Cd3Y2Pb3 (space group P-6m2) by PET-OMat-S (machine-learned potential) => ΔEf -0.09 eV atom⁻¹
InSbSe3 (space group Immm, #71) by DFT-PBE => ΔEf -0.20 eV atom⁻¹
TaWS2Te2, 2D form by PET-OMAD-S (machine-learned potential) => ΔEf -0.56 eV atom⁻¹
TiNb2Mo5 (space group Cm, #8) by DFT-PBEsol (remark: doubtful: it includes the strain energy of another functional's geometry) => ΔEf -0.10 eV atom⁻¹
TaO2Cl (space group P4/mmm, #123) by DFT (LDA) (remark: doubtful: it includes the strain energy of another functional's geometry) => ΔEf -2.54 eV atom⁻¹
Fe5Co2Pt2Ni (space group P4/mmm, #123) by SevenNet-l3i5 (machine-learned potential) (remark: doubtful: it relaxed to a cell whose proportions differ from the given one's by over 8%) => ΔEf -0.12 eV atom⁻¹
ordered Ba0.5Sr0.5RuO3 (space group P4/mmm, #123) by SevenNet-l3i5 (machine-learned potential) => ΔEf -1.72 eV atom⁻¹
Mo2NbCN2 (space group Pm) by MACE-MPA-0 (machine-learned potential) => ΔEf -0.35 eV atom⁻¹
GaGeSbTe4 (space group I-4m2) by MACE-MPA-0 (machine-learned potential) => ΔEf -0.08 eV atom⁻¹
MgCdZnO3 (space group P1, #1), ordered, space group P1, 69% unlike pairs by DFT-PBEsol => ΔEf -1.73 eV atom⁻¹
Mg2GeZnO4 (space group P4mm, #99) by MACE-MPA-0 (machine-learned potential) => ΔEf -1.95 eV atom⁻¹
Fe2RuNi2 (space group R-3m, #166) by MACE-MPA-0 (machine-learned potential) => ΔEf 0.11 eV atom⁻¹